Simulation summary

Ti$_3$B$_4$(001)/TaB$_2$(10$\bar{1}$2) | r2SCAN+rVV10 | W$_{sep}$: 4.86 J/m2 | minimum distance across the interface d$_{min}$: 2.42 angstrom | contact potential difference: -0.20 eV
TaB$_2$/GaN(10$\bar{1}$0) Schottky contact | r2SCAN with HSE06 band edges (remark: this method failed its lab check) | barrier height Φ$_{Bn}$: 0.57 eV | barrier height Φ$_{Bp}$: 2.58 eV
amorphous HfSiO$_4$ with a crystalline Hf$_3$W metal gate, with 7 O/nm² at the interface | r2SCAN with HSE06 band edges (remark: a learned potential made the glass; doubtful) | barrier height Φ$_{Bp}$: 4.913 eV
crystalline MoNbN2 on amorphous HfSiO4 with 7 O/nm² between them | r2SCAN meta-GGA (remark: a learned potential made the glass) | Φ$_m$,vac (separated metal slab): 6.046 eV
VB$_2$/ZnTe(001) Schottky contact | r2SCAN meta-GGA | specific interfacial energy: 1.92 J/m2
a-SiO$_2$/mostly crystalline HfO$_2$ interface with a 50/50 Gd/Sm mixed-oxide layer at 3.6×10¹⁴ cations per cm² | r2SCAN with HSE06's opening (remark: a learned potential made the glass; this method failed its lab check; 4f levels left out) | calculated slab E$_g$: 5.110 eV
P42/nmc ZrO2(101) on Pmmm KAuO2(001) | r2SCAN+rVV10 | W$_{sep}$: 0.22 J/m2 | minimum distance across the interface d$_{min}$: 2.93 angstrom | interfacial dipole: 1.29 eV
In0.625Al0.375As0.875P0.125/In0.875Al0.125As0.0625P0.9375 on InP(001) | HSE06 + spin-orbit coupling | band offset CBM(second layer) − CBM(first layer): 0.044 eV | band offset VBM(first layer) − VBM(second layer): 0.211 eV | calculated band gap of the first layer: 1.259 eV | calculated band gap of the second layer: 1.514 eV